| Crystal | Case | Method | Remark | Result |
|---|---|---|---|---|
| polar orthorhombic (Pca21) Hf0.5Zr0.5O2 with uncompensated vacancies on 3.12% of the O sites | (001) film at 0% biaxial strain, one quasi-random Hf16Zr16O62 cell, single domain, axis 1 the long one and 3 along the polarization as counted from fluorite | GGA-PBEsol | not checked against measurements | piezoelectric constant e33 -1.76 C/m²; piezoelectric constant e31 -1.34 C/m²; piezoelectric constant e32 -1.52 C/m²; piezoelectric constant e15 -0.21 C/m²; piezoelectric constant e24 0.72 C/m² |
| wurtzite Al0.67Sc0.33N alloyed with Lu at 8.33% of the cation sites | cell and ions relaxed to zero stress, one Al28Sc16Lu4N48 SQS cell, single ferroelectric domain | GGA-PBEsol | not checked against measurements | piezoelectric constant e33 2.86 C/m²; piezoelectric constant e31 -0.78 C/m²; piezoelectric constant e15 -0.24 C/m²; piezoelectric constant e31,f of a clamped film -3.08 C/m² |
| ZrO2 (polar orthorhombic Pca2₁) doped with Sr on 6.25% of the cation sublattice and charge-balanced by vacancies on 3.12% of O sites | no applied stress, random alloy modelled by one Zr30Sr2O62 SQS, single-domain, axis convention: 1 the longest axis, 3 parallel to P on the fluorite-referenced branch | HSE06 | not checked against measurements | piezoelectric constant e33 -1.29 C/m²; piezoelectric constant e31 -1.50 C/m²; piezoelectric constant e32 -2.04 C/m²; piezoelectric constant e15 -0.51 C/m²; piezoelectric constant e24 0.47 C/m² |
| wz-AlN with B on 25% of all cation sites, added plane by plane to adjacent (0001) layers | Al36B12N48 supercell, zero stress, monodomain | LDA | not checked against measurements | piezoelectric constant e33 1.49 C/m²; piezoelectric constant e31 -0.48 C/m²; piezoelectric constant e15 -0.42 C/m²; piezoelectric constant e31,f of a clamped film -0.92 C/m² |